First-principles data

Calculations on LuAcS3 in Cmcm (gap: HSE06, wavelength: 589, thickness: 500) with r2SCAN+rVV10 with independent particles and HSE06's gap, at long wavelengths yield a long-wave refractive index by independent particles of 2.47 and a long-wave birefringence by independent particles of 0.047.

Calculations on Pb2Sb2Te5 in P-3m1 with DFT-r2SCAN yield a net magnetic moment of 0.00 μB per atom.